First-principles data

r2SCAN+rVV10 with HSE06 band edges predicts that $\mathrm{Ag_{Mg}}$ in tetragonal Ag1 Ga1 Mg2 Te4 [#121] has a number of unpaired electrons in the 0 charge state of 1 and a number of unpaired electrons in the -1 charge state of 0.00.
r2SCAN with HSE06 band edges predicts that $\mathrm{Va_{Ca}}$ in hexagonal Ca6 Ga1 N5 [#193] (growth conditions giving the lowest defect formation energy) (remark: further charges may be stable) has a formation energy at the VBM for charge state -2 of 5.97 eV.
r2SCAN predicts that the (111) surface plane of ZnSc$_{2}$Se$_{4}$ spinel (top layer half a layer of Sc, then Zn, from the bulk band edges) has an electron affinity χ of 4.14 eV.
r2SCAN with HSE06 band edges predicts that F on O's site in Rb2Li14Pb3O14 [Immm] (site 8m at 0.29 0 0.25) (remark: further charges may be stable) has a number of unpaired electrons in the +1 charge state of 0.00 and a number of unpaired electrons in the 0 charge state of 1.
r2SCAN gives the (001) surface plane of orthorhombic Al2 Ba1 Si2 [#63] (top layer half a layer of Ba, then Si) a surface energy of 0.90 J m⁻².
r2SCAN gives neutral $\mathrm{Va_{O}}$ in 12R-Ba$_{4}$ZrRu$_{3}$O$_{12}$ (Wyck. 18h, x/a = 0.16, y/b = 0.84, z/c = 0.46, O-rich chemical potentials) a formation energy of the unrelaxed defect of 4.11 eV and a total magnetic moment change ΔM of 0.0 μ_B.
r2SCAN with HSE06 band edges predicts that Sr on Ag's site in SrAgAsO4 [Cmcm] (in equilibrium with the phases into which the crystal would decompose) has a formation energy at the VBM for charge state +1 of -0.70 eV, a formation energy at the VBM for charge state 0 of 2.37 eV and a formation energy at the VBM for charge state -1 of 5.88 eV.
r2SCAN gives a random alloy of In0.633Al0.367N [P63mc] a ΔH$_{mix}$ of 57.4 meV atom⁻¹, an enthalpic interaction parameter of 0.495 eV per shared site, a mass density of 5.95 g/cm³ and an excess volume over the linear Vegard interpolation between end members of -0.4 %.
HSE06 gives the (001) surface plane of monoclinic As3 Be2 P1 Sn2 [#5] (top layer half a layer of As, then Sn, from the bulk band edges) an ionization potential of 4.93 eV.
r2SCAN+rVV10 with HSE06 band edges gives $\mathrm{O_{F}}$ in monoclinic F3 O1 V1 [#14] (4e site (0.15, 0.64, 0.05)) a ZPL (h⁺ capture at q = -1) of 3.15 eV, a relaxation energy for hole capture in charge state -1 of 1.00 eV, a mean phonon energy of the q → q + 1 hole-capture transition with q = -1 of 59 meV, a Huang–Rhys factor S (lower bound, hole capture, q = -1) of 17.0, a classical barrier height E$_{b}$ for nonradiative h⁺ capture at q = -1 of 1.16 eV and a peak photon energy emitted if hole capture by the -1 charge state is radiative of 2.15 eV.
r2SCAN+rVV10 gives a single titanium impurity atom in antiperovskite Ba$_{3}$SnO (remark: it replaces Ba) a dissolution energy at saturation of 1.76 eV, a misfit volume ΔV of -18.4 Å³ per solute atom and a solute magnetic moment of 0.7 μ_B.
r2SCAN+rVV10 gives the (110) surface plane of tetragonal Ag1 Hg2 In1 S4 [#121] (top layer half a layer of Hg$_{2}$S$_{2}$, then AgInS$_{2}$) an outward relaxation of surface S atoms relative to the slab center of 0.20 Å and an outward relaxation of surface Hg atoms relative to the slab center of -0.90 Å.
r2SCAN predicts that the (10-1) surface plane of monoclinic Ca1 Cr1 Cu1 S3 [#11] (top layer Ca, then S) has an outward relaxation of surface Ca atoms relative to the slab center of -0.46 Å.
r2SCAN with HSE06 band edges gives $\mathrm{H_{i}}$ in monoclinic O6 S2 Sn1 [#14] a charge-state transition level (+/-) referenced to the VBM of 3.09 eV and a charge-state transition level (+/-) under the CBM of 1.29 eV.
r2SCAN predicts that the (210) surface plane of cubic Ca6 O8 Ru1 [#225] (top layer O, then Ca$_{4}$O$_{2}$, from the bulk band edges) has an ionization potential of 2.24 eV.
r2SCAN+U predicts that the (01-15) surface plane of rhombohedral Cr1 Cu1 O2 [#166] (top layer half a layer of Cu, then CrO$_{2}$) has an energy of the lowest unoccupied surface state below the CBM of 0.88 eV and a direction-averaged surface stress (tensile positive) of 0.5 N/m.